Calculated properties

AuBiO₃ [Pbcm, no. 57] / r²SCAN / principal component of the electric field gradient at the bismuth site: -8.99 ×10²¹ V/m² / (V_xx − V_yy)/V_zz at the Bi site: 0.63 / modulus of the bismuth nuclear quadrupole coupling e²Qq/h: 91.7 MHz / highest pure quadrupole resonance frequency of bismuth: 14.8 MHz